Simulation summary

Task: estimate the Boltzmann equation in the hybrid HSE06, with Mg's mass set to 112.4 result for cubic MgO<sub>4</sub>Zn<sub>3</sub> (P-43m) (temperature: 300, mass of: Mg, mass: 112.4).
Answer: ⟨κ<sub>l</sub>⟩ (300 K, BTE, HSE06, one element assigned a different mass) 43.88 W m⁻¹ K⁻¹, phonon thermal conductivity κ<sub>ph</sub> in the best heat-conducting direction at 300 K from HSE06 Boltzmann transport, with the mass of one atomic species altered 43.88 W m⁻¹ K⁻¹, lowest directional κ<sub>L</sub> at 300 K from the HSE06 phonon Boltzmann transport equation with one element's mass modified 43.88 W m⁻¹ K⁻¹, κ<sub>L</sub>,max/κ<sub>L</sub>,min at 300 K (HSE06 phonon BTE, mass of one element altered) 1.00, isotopically pure κ<sub>lat</sub> at 300 K (orientational average, phonon BTE, HSE06, mass substitution on one element) 49.66 W m⁻¹ K⁻¹ and mean relative phonon linewidth at 300 K (BTE, HSE06, one element's mass changed) 0.69 %

Task: estimate the Boltzmann equation in the hybrid HSE06, with Cd's mass set to 24.3 result for tetragonal As<sub>4</sub>BeCdGe<sub>2</sub> (I-42m) (temperature: 300, mass of: Cd, mass: 24.3).
Answer: ⟨κ<sub>l</sub>⟩ (300 K, BTE, HSE06, one element assigned a different mass) 27.01 W m⁻¹ K⁻¹, phonon thermal conductivity κ<sub>ph</sub> in the best heat-conducting direction at 300 K from HSE06 Boltzmann transport, with the mass of one atomic species altered 29.18 W m⁻¹ K⁻¹, lowest directional κ<sub>L</sub> at 300 K from the HSE06 phonon Boltzmann transport equation with one element's mass modified 22.66 W m⁻¹ K⁻¹, κ<sub>L</sub>,max/κ<sub>L</sub>,min at 300 K (HSE06 phonon BTE, mass of one element altered) 1.29, isotopically pure κ<sub>lat</sub> at 300 K (orientational average, phonon BTE, HSE06, mass substitution on one element) 27.81 W m⁻¹ K⁻¹ and mean relative phonon linewidth at 300 K (BTE, HSE06, one element's mass changed) 0.50 %

Task: estimate the Boltzmann equation in the hybrid HSE06, with Al's mass set to 69.7 result for monoclinic AlGaTe<sub>3</sub> (Cc) (temperature: 300, mass of: Al, mass: 69.7).
Answer: ⟨κ<sub>l</sub>⟩ (300 K, BTE, HSE06, one element assigned a different mass) 3.71 W m⁻¹ K⁻¹, phonon thermal conductivity κ<sub>ph</sub> in the best heat-conducting direction at 300 K from HSE06 Boltzmann transport, with the mass of one atomic species altered 4.52 W m⁻¹ K⁻¹, lowest directional κ<sub>L</sub> at 300 K from the HSE06 phonon Boltzmann transport equation with one element's mass modified 2.99 W m⁻¹ K⁻¹, κ<sub>L</sub>,max/κ<sub>L</sub>,min at 300 K (HSE06 phonon BTE, mass of one element altered) 1.51, isotopically pure κ<sub>lat</sub> at 300 K (orientational average, phonon BTE, HSE06, mass substitution on one element) 3.76 W m⁻¹ K⁻¹ and mean relative phonon linewidth at 300 K (BTE, HSE06, one element's mass changed) 1.04 %

Task: estimate the Boltzmann equation in the hybrid HSE06, with O's mass set to 108 result for Ag2O3 (Fdd2) (temperature: 300, mass of: O, mass: 108.0).
Answer: ⟨κ<sub>l</sub>⟩ (300 K, BTE, HSE06, one element assigned a different mass) 9.74 W m⁻¹ K⁻¹, phonon thermal conductivity κ<sub>ph</sub> in the best heat-conducting direction at 300 K from HSE06 Boltzmann transport, with the mass of one atomic species altered 11.82 W m⁻¹ K⁻¹, lowest directional κ<sub>L</sub> at 300 K from the HSE06 phonon Boltzmann transport equation with one element's mass modified 6.14 W m⁻¹ K⁻¹, κ<sub>L</sub>,max/κ<sub>L</sub>,min at 300 K (HSE06 phonon BTE, mass of one element altered) 1.92, isotopically pure κ<sub>lat</sub> at 300 K (orientational average, phonon BTE, HSE06, mass substitution on one element) 9.77 W m⁻¹ K⁻¹ and mean relative phonon linewidth at 300 K (BTE, HSE06, one element's mass changed) 0.64 %

Q: What does Boltzmann equation in the hybrid HSE06, with Ba's mass set to 24 give for BaY₂NiO₅ (Immm) (temperature: 300, mass of: Ba, mass: 24.0) (remark: without scattering by spins)?
A: The ⟨κ<sub>l</sub>⟩ (300 K, BTE, HSE06, one element assigned a different mass) is 3.43 W m⁻¹ K⁻¹, the phonon thermal conductivity κ<sub>ph</sub> in the best heat-conducting direction at 300 K from HSE06 Boltzmann transport, with the mass of one atomic species altered is 4.10 W m⁻¹ K⁻¹, the lowest directional κ<sub>L</sub> at 300 K from the HSE06 phonon Boltzmann transport equation with one element's mass modified is 3.02 W m⁻¹ K⁻¹, the κ<sub>L</sub>,max/κ<sub>L</sub>,min at 300 K (HSE06 phonon BTE, mass of one element altered) is 1.36, the isotopically pure κ<sub>lat</sub> at 300 K (orientational average, phonon BTE, HSE06, mass substitution on one element) is 3.44 W m⁻¹ K⁻¹ and the κ<sub>L</sub> along a at 300 K (HSE06 BTE, one element's mass changed) is 4.10 W m⁻¹ K⁻¹.

Task: estimate the Boltzmann equation in the hybrid HSE06, with S's mass set to 16 result for zinc-blende SZn (F-43m) (temperature: 300, mass of: S, mass: 16.0).
Answer: ⟨κ<sub>l</sub>⟩ (300 K, BTE, HSE06, one element assigned a different mass) 41.69 W m⁻¹ K⁻¹, phonon thermal conductivity κ<sub>ph</sub> in the best heat-conducting direction at 300 K from HSE06 Boltzmann transport, with the mass of one atomic species altered 41.69 W m⁻¹ K⁻¹, lowest directional κ<sub>L</sub> at 300 K from the HSE06 phonon Boltzmann transport equation with one element's mass modified 41.69 W m⁻¹ K⁻¹, κ<sub>L</sub>,max/κ<sub>L</sub>,min at 300 K (HSE06 phonon BTE, mass of one element altered) 1.00, isotopically pure κ<sub>lat</sub> at 300 K (orientational average, phonon BTE, HSE06, mass substitution on one element) 47.80 W m⁻¹ K⁻¹ and mean relative phonon linewidth at 300 K (BTE, HSE06, one element's mass changed) 0.62 %

Q: What does Boltzmann equation in the hybrid HSE06, with Y's mass set to 45 give for rhombohedral InO<sub>3</sub>Y (R-3) (temperature: 300, mass of: Y, mass: 45.0)?
A: The ⟨κ<sub>l</sub>⟩ (300 K, BTE, HSE06, one element assigned a different mass) is 9.93 W m⁻¹ K⁻¹, the phonon thermal conductivity κ<sub>ph</sub> in the best heat-conducting direction at 300 K from HSE06 Boltzmann transport, with the mass of one atomic species altered is 10.20 W m⁻¹ K⁻¹, the lowest directional κ<sub>L</sub> at 300 K from the HSE06 phonon Boltzmann transport equation with one element's mass modified is 9.37 W m⁻¹ K⁻¹, the κ<sub>L</sub>,max/κ<sub>L</sub>,min at 300 K (HSE06 phonon BTE, mass of one element altered) is 1.09, the isotopically pure κ<sub>lat</sub> at 300 K (orientational average, phonon BTE, HSE06, mass substitution on one element) is 9.93 W m⁻¹ K⁻¹ and the mean relative phonon linewidth at 300 K (BTE, HSE06, one element's mass changed) is 2.00 %.

Task: estimate the Boltzmann equation in the hybrid HSE06, with Ta's mass set to 48 result for Ta3N5 (Cmcm) (temperature: 300, mass of: Ta, mass: 48.0).
Answer: ⟨κ<sub>l</sub>⟩ (300 K, BTE, HSE06, one element assigned a different mass) 17.98 W m⁻¹ K⁻¹, phonon thermal conductivity κ<sub>ph</sub> in the best heat-conducting direction at 300 K from HSE06 Boltzmann transport, with the mass of one atomic species altered 19.39 W m⁻¹ K⁻¹, lowest directional κ<sub>L</sub> at 300 K from the HSE06 phonon Boltzmann transport equation with one element's mass modified 15.65 W m⁻¹ K⁻¹, κ<sub>L</sub>,max/κ<sub>L</sub>,min at 300 K (HSE06 phonon BTE, mass of one element altered) 1.24, isotopically pure κ<sub>lat</sub> at 300 K (orientational average, phonon BTE, HSE06, mass substitution on one element) 17.99 W m⁻¹ K⁻¹ and mean relative phonon linewidth at 300 K (BTE, HSE06, one element's mass changed) 1.80 %

Q: What does Boltzmann equation in the hybrid HSE06, with Li's mass set to 1 give for orthorhombic LiO<sub>3</sub>Sb (Pnna) (temperature: 300, mass of: Li, mass: 1.0)?
A: The ⟨κ<sub>l</sub>⟩ (300 K, BTE, HSE06, one element assigned a different mass) is 8.00 W m⁻¹ K⁻¹, the phonon thermal conductivity κ<sub>ph</sub> in the best heat-conducting direction at 300 K from HSE06 Boltzmann transport, with the mass of one atomic species altered is 8.89 W m⁻¹ K⁻¹, the lowest directional κ<sub>L</sub> at 300 K from the HSE06 phonon Boltzmann transport equation with one element's mass modified is 7.46 W m⁻¹ K⁻¹, the κ<sub>L</sub>,max/κ<sub>L</sub>,min at 300 K (HSE06 phonon BTE, mass of one element altered) is 1.19, the isotopically pure κ<sub>lat</sub> at 300 K (orientational average, phonon BTE, HSE06, mass substitution on one element) is 8.04 W m⁻¹ K⁻¹ and the mean relative phonon linewidth at 300 K (BTE, HSE06, one element's mass changed) is 3.56 %.

Q: What does Boltzmann equation in the hybrid HSE06, with Ti's mass set to 118.7 give for DyTiSbO6 (P312) (temperature: 300, mass of: Ti, mass: 118.7)?
A: The ⟨κ<sub>l</sub>⟩ (300 K, BTE, HSE06, one element assigned a different mass) is 7.53 W m⁻¹ K⁻¹, the phonon thermal conductivity κ<sub>ph</sub> in the best heat-conducting direction at 300 K from HSE06 Boltzmann transport, with the mass of one atomic species altered is 8.15 W m⁻¹ K⁻¹, the lowest directional κ<sub>L</sub> at 300 K from the HSE06 phonon Boltzmann transport equation with one element's mass modified is 6.29 W m⁻¹ K⁻¹, the κ<sub>L</sub>,max/κ<sub>L</sub>,min at 300 K (HSE06 phonon BTE, mass of one element altered) is 1.30, the isotopically pure κ<sub>lat</sub> at 300 K (orientational average, phonon BTE, HSE06, mass substitution on one element) is 7.59 W m⁻¹ K⁻¹ and the mean relative phonon linewidth at 300 K (BTE, HSE06, one element's mass changed) is 1.54 %.